[r²SCAN] A15 IrMo3: D(EF) = 1.10 per eV per atom
[r²SCAN] Ca4Au3In [Pmm2]: D(EF) = 0.59 per eV per atom
[r²SCAN] YNiIr2B (yttrium nickel iridium boride) [No. 123]: D(EF) = 0.15 per eV per atom
[r²SCAN] PtAg15 intermetallic [No. 187]: D(EF) = 0.28 per eV per atom
[r²SCAN] ordered SrIn0.25Al0.75 [No. 25]: D(EF) = 0.75 per eV per atom
[r²SCAN] Sr2CoRhIn4 intermetallic [No. 38]: D(EF) = 0.50 per eV per atom
[r²SCAN] Ti4In5Al2 intermetallic [No. 10]: D(EF) = 0.43 per eV per atom
[r2SCAN+rVV10] Sb3SeS3 [P-1]: D(EF) = 0.16 per eV per atom